* hexagonal Ba₃Ca₃Sr₂Ta₄O₁₈ (P-6): SG4 calculated band gap 3.84 eV
* tetragonal CdSiN₂ (I-42d), at 5 GPa: r2SCAN volume 11.5 Å³/atom
* orthorhombic Cu₂SiS₃ (Cmc2₁), -1% biaxial strain in the (001) plane: PBEsol (remark: without LO-TO splitting) highest zone-center phonon frequency 552 cm-1
* monoclinic Cd₂Sn₂AsSb₃ (C2), +1.5% uniaxial strain along [100]: SevenNet-l3i5 (machine-learned potential) volume 34.7 Å³/atom
* monoclinic POFCl₂ (P2₁/c): G0W0+BSE binding energy of the lowest direct exciton 2.945 eV, energy of the lowest bright exciton 6.853 eV, refractive index at 589 nm with excitons 1.572
* tetragonal ordered Zr₀.₅Ti₀.₅Au₄ (P4/m): BEEF-vdW density of states within about 0.4 eV of the Fermi level 0.650 states/eV per atom, highest zone-centre vibration of the computed cell 188.7 cm⁻¹, energy of mixing from TiAu4 and ZrAu4 in the I4/m structure 0.338 meV/atom
* rhombohedral CsNa₂BiBr₆ (R3), +1.2% biaxial strain in the (0001) plane: r²SCANh calculated smallest direct gap 4.582 eV
* rhombohedral Zn₅S₂Se₂Te (R3m), +3% biaxial strain in the (10-10) plane, other dimensions held: HSE06 calculated smallest direct gap 0.898 eV, energy relative to the unstrained cell 17.75 meV/atom, mean in-plane stress, positive in tension 3.870 GPa
* Y2VPO8 (I-4m2): PBEsol (remark: doubtful) hole mass (harmonic mean over directions) 4.384 m_e
* hexagonal In₂O₃ (P6₃/mmc), at 6 GPa: HSE06 lattice constant a 3.475 Å, lattice constant c 12.34 Å, density 7.143 g/cm³, mean distance to the nearest neighbour 2.099 Å, shortest distance from In to its first shell of neighbours 2.006 Å, longest distance from In to its first shell of neighbours 2.223 Å; vs lab value: In2O3 (phase not stated) at ambient pressure: density 7.179 g/cm³ (cubic)
* tetragonal BaFCl (P4/nmm), on the lattice of EuFCl: PBEsol+U calculated band gap 4.74 eV
* CuPd2Al4 (Cmmm): r2SCAN volume 15.0 Å³/atom